formula & symmetry & case & method & remark & result & measured \\
\hline
SnSSe & #12 & 2D form, 1 monolayer & CHGNet 0.3.0+D3(BJ) (machine-learned potential) & - & cleavage energy E$_{cl}$ 0.4 J/m² & - \\
LiH$_2$N & #5 & neutral H vacancy defect (site 2 of 2), 32 atoms per supercell & r2SCAN & - & average outward displacement of the defect's nearest neighbors 0.037 Å; maximum host-atom displacement Δr$_{max}$ 1.126 Å & - \\
(100)-oriented MgNb$_2$O$_6$ surface & #113 & slab thickness = 7.1 Å & PBE & - & ionization potential 7.8 eV & - \\
PbBr$_2$ & #64 & 2D form, 4 ML & LAK & - & computed E$_{gap}$ 3.1 eV & bulk PbBr2 (Pnma): band gap 4.23 eV (from exciton spectrum) \\
Sr$_2$TiMnO$_6$ & #225 & F substituting for O, site fraction 1/24 & PBE+U & not the ground state & net spin magnetic moment per cell 13 μB; largest local spin magnetic moment μ$_{spin}$ 3.149 μB & - \\
BP & P63/mmc & sheet, 1 layer & vdW-DF-cx & - & E$_{vac}$ − E$_{CBM}$ 4.2 eV & - \\
Au2SnTe3 & Imm2 & (100) surface, 9.1 Å film & PET-OMAD-S (machine-learned potential) & - & specific surface energy 0.2 J/m² & - \\
(110)-oriented Ni$_2$MnIn surface & #225 & slab thickness = 8.4 Å & PBE & doubtful: it includes the strain energy of another functional's geometry & specific surface energy 1.2 J/m² & - \\
Os$_3$RuP$_8$ & #12 & - & PET-OMat-S (machine-learned potential) & - & VRH shear modulus G 129.9 GPa; Hill-averaged Young's modulus 320.6 GPa; highest zone-center phonon frequency of the computed cell 518.8 cm⁻¹; formation energy referenced to the Pnnm phases of RuP$_2$ and OsP$_2$ -1.085 meV/atom; ν$_H$ 0.234; longitudinal sound speed in the polycrystalline material 6.619 km s⁻¹ & - \\
tetra-auricupride (AuCu) & - & (110) slab, slab thickness = 6.2 Å & PBE & - & WF 4.9 eV & - \\
(010)-oriented GeSiO$_4$ surface & #7 & slab thickness = 7.1 Å & PBEsol & - & computed minimum direct band gap 3.038 eV & - \\
GaAlAsSb & P3m1 & (11-20) surface, 8.4 Å film & LDA & - & E$_{vac}$ − E$_{CBM}$ 4.2 eV & - \\
(11$\bar{2}$0)-oriented YAlO$_3$ surface & #167 & slab thickness = 8.0 Å & LDA & doubtful: it includes the strain energy of another functional's geometry & specific surface energy 1.8 J/m² & - \\
Al$_4$SbAs$_3$ & #215 & neutral Al on the As site, 32 atoms per supercell & PBE & - & average outward displacement of the defect's nearest neighbors 0.085 Å; maximum host-atom displacement Δr$_{max}$ 0.194 Å & - \\
zinc-blende SiGe & F-43m & - & LDA & - & volume 21 Å^3/atom & - \\
BaN2 & C2/c & (010) surface, 8.7 Å film & r2SCAN & - & WF 1.6 eV & - \\
NiSb2 & Pnnm & (100) surface, 10.4 Å film & LDA & doubtful: it includes the strain energy of another functional's geometry & specific surface energy 1.4 J/m² & - \\
(10$\bar{1}$0)-oriented Ta$_2$N surface & #164 & slab thickness = 5.4 Å & LDA & - & WF 4.2 eV & - \\
(111)-oriented W$_3$Ni surface & #221 & slab thickness = 4.5 Å & optB88-vdW & doubtful: it includes the strain energy of another functional's geometry & specific surface energy 2.9 J/m² & - \\
Pb$_3$CdTe$_4$ & #12 & - & PET-OMat-S (machine-learned potential) & - & heat of formation -0.4 eV atom⁻¹ & - \\
ScGa$_2$AlN$_4$ & #156 & - & r2SCAN & - & a-axis lattice constant 3.237 Å; unit cell dimension c 10.47 Å; theoretical density 4.674 g/cm3; nearest-neighbor distance averaged over all atoms 1.947 Å; average nearest-neighbor distance around Ga (CN = 4) 1.965 Å & - \\
(010)-oriented GaAlN$_2$ surface & #26 & slab thickness = 11.0 Å & PBE & - & ionization potential 5.7 eV & - \\
Pt & Fm-3m & - & r2SCAN & doubtful & DOS within ~0.4 eV of E$_F$ 1.453 states/eV per atom & - \\
Zn$_2$SeTe & #156 & - & PBE & - & volume 27 Å^3/atom & - \\